{"compound": "T-phase (P42/nmc) Hf0.5Zr0.5O2 (101) film with 6 layers of metal ions and vacuum on both sides", "system": "indexed on a 3.6 × 3.6 × 5.2 Å cell, Hf and Zr in alternate planes, bare, doped with 2 Nd for Hf and 1 O vacancy per 45 Å² cell, dopants in the second cation layer", "method": "r2SCAN+rVV10", "remark": "not checked against measurements; the doped film is only metastable", "mean Nd ECoN": 7.7, "mean Nd bond distance [Å]": 2.393, "average Bader charge of Nd [e]": 2.17, "nearest-neighbor Nd–Nd distance [Å]": 3.59, "closest Nd-to-O-vacancy distance [Å]": 4.00, "bond-vector change averaged over bonds far from the dopants [Å]": 0.05}